## bare Mo(110), surface Mo atom (bonded to 10 Mo, and to 2 C and Mo of the adsorbate; 0.1 Å above the adsorbate-free surface's top heavy atom) beside intact adsorbed Mo(CO)6, coverage 0.89 per nm²
r2SCAN+rVV10 results
remark: partly dissociated, with a bond stretched by over 18%
shortest bond length Mo-Mo: 2.64 Å
longest bond length Mo-Mo: 3.31 Å
shortest bond length Mo-C (to the adsorbate): 2.22 Å
longest bond length Mo-C (to the adsorbate): 2.27 Å
bond length Mo-Mo (to the adsorbate): 2.69 Å